ZnGaInO4 in P2/m, #10, Pt_i migration, ordered crystalline, 2+ charge state by r2SCAN -> ΔEm ([0 1 0] direction) 2.17 eV, upper-bound migration energy Em parallel to the (0 0 1) plane 2.42 eV, upper bound on the 3D migration barrier 3.79 eV
FeGa4Al in I4/mcm, (001) surface, ending in Al over 2 Ga by r2SCAN -> work function 4.38 eV
C18H15CrNO3 in P-1, #2, sulfur atom occupying an oxygen lattice site, 2i site at (0.41, 0.1, 0.03), in equilibrium with the host's decomposition products by r2SCAN+rVV10 with HSE06 band edges -> defect formation energy of the +1 charge state for EF at the valence band edge 1.26 eV, defect formation energy of the 0 charge state for EF at the valence band edge 0.96 eV, defect formation energy of the -1 charge state for EF at the valence band edge 5.22 eV
AgLaSrTe3 in Cmcm, #63, (001) slab, top layer half a plane of SrAgTe, then Te, from the bulk band edges by HSE06 -> electron affinity 3.74 eV
HgC4N3H5Cl2 in P2_1/m, #11, (001) slab, top layer H, then C and 2 H, from the bulk band edges by r2SCAN+rVV10 -> ionisation energy 5.85 eV
SnBa5Te6 in C2/m, #12, barium-on-tin antisite, under the most favorable growth conditions for the defect by r2SCAN+rVV10 with HSE06 band edges (remark: Its formation energy is below zero at every Fermi level, so either the crystal takes up this defect in bulk, or a competing phase that would limit it isn't listed) -> defect formation energy at mid-gap -0.27 eV
Hg2MgSe3 in Imm2, #44, mercury-on-selenium antisite, Wyckoff position 4d (0, 0.16, 0.25) by r2SCAN+rVV10 with HSE06 band edges -> (2+/+) defect level above the top of the valence band 0.95 eV, (2+/+) defect level below the bottom of the conduction band 0.02 eV, (+/0) defect level above the top of the valence band 0.96 eV, donor ionization energy (+/0) 0.01 eV
clinopyroxene MgCaSi2O6, silicon-site vacancy by r2SCAN with HSE06 band edges -> (-/2-) defect level above the top of the valence band 3.93 eV, (-/2-) defect level below the bottom of the conduction band 3.08 eV, (2-/3-) defect level above the top of the valence band 3.98 eV, (2-/3-) defect level below the bottom of the conduction band 3.03 eV, (3-/4-) defect level above the top of the valence band 4.59 eV, (3-/4-) defect level below the bottom of the conduction band 2.42 eV